First-principles data

- Gd2ScNbO7 [Imma]: DFT-r2SCAN density 6.62 g/cm^3, energy above the convex hull of competing phases 26 meV/atom, cohesive energy of the solid 7.05 eV/atom
- Mn3Co8Si5 [Pm-3m]: DFT-r2SCAN density 7.47 g/cm^3, energy above the convex hull of competing phases 5 meV/atom, cohesive energy of the solid 4.89 eV/atom, density of states at the Fermi level 0.19 per eV per atom
- Cu4NiS4 [I-42m]: DFT-r2SCAN density 5.00 g/cm^3, energy above the convex hull of competing phases 35 meV/atom, cohesive energy of the solid 3.85 eV/atom, density of states at the Fermi level 0.59 per eV per atom
- Mn2BeB2 [Cmmm]: DFT-r2SCAN density 5.59 g/cm^3, energy above the convex hull of competing phases 67 meV/atom, cohesive energy of the solid 4.86 eV/atom, density of states at the Fermi level 0.30 per eV per atom
- PbSb2O6-type SrSb2O6 [P-31m]: r2SCAN+rVV10 density 5.49 g/cm^3, energy above the convex hull of competing phases -86 meV/atom, cohesive energy of the solid 4.87 eV/atom
- ScPtSn [P-62c]: DFT-PBEsol density 10.43 g/cm^3, energy above the convex hull of competing phases -95 meV/atom, density of states at the Fermi level 0.43 per eV per atom
- MnMoN2 [Pbcm]: DFT-r2SCAN density 7.39 g/cm^3, energy above the convex hull of competing phases 11 meV/atom, cohesive energy of the solid 5.24 eV/atom
- Sn4As3 [R-3m]: r2SCAN+rVV10 density 6.64 g/cm^3, energy above the convex hull of competing phases -9 meV/atom, cohesive energy of the solid 3.36 eV/atom, density of states at the Fermi level 0.26 per eV per atom
- ScRuZn2 [I4/mmm]: DFT-r2SCAN density 7.68 g/cm^3, energy above the convex hull of competing phases -22 meV/atom, cohesive energy of the solid 3.74 eV/atom, density of states at the Fermi level 0.34 per eV per atom
- CuNi3O6 [P-1]: DFT-r2SCAN density 5.47 g/cm^3, energy above the convex hull of competing phases 27 meV/atom, cohesive energy of the solid 4.44 eV/atom, density of states at the Fermi level 0.16 per eV per atom
- Ag2GaAlS4 [I-4]: r2SCAN+rVV10 density 4.34 g/cm^3, energy above the convex hull of competing phases 1 meV/atom, cohesive energy of the solid 3.94 eV/atom
- SrZn [Pnma]: r2SCAN+rVV10 density 4.12 g/cm^3, cohesive energy of the solid 2.00 eV/atom, density of states at the Fermi level 0.783 per eV per atom
- TlNi3O6 [Cmcm]: DFT-r2SCAN density 6.02 g/cm^3, cohesive energy of the solid 4.28 eV/atom
- MgRh2Sn [Fm-3m]: DFT-r2SCAN density 9.34 g/cm^3, energy above the convex hull of competing phases -48 meV/atom, cohesive energy of the solid 4.63 eV/atom, density of states at the Fermi level 0.40 per eV per atom
- double perovskite Ba2ScSbO6: DFT-r2SCAN density 6.42 g/cm^3, energy above the convex hull of competing phases -125 meV/atom, cohesive energy of the solid 5.70 eV/atom; vs lab value: Ba2ScSbO6 (tetragonal): density = 6.54 g/cm³
- Ni6SiAs [P4/mmm]: DFT-r2SCAN density 8.76 g/cm^3, energy above the convex hull of competing phases 35 meV/atom, cohesive energy of the solid 4.71 eV/atom, density of states at the Fermi level 0.47 per eV per atom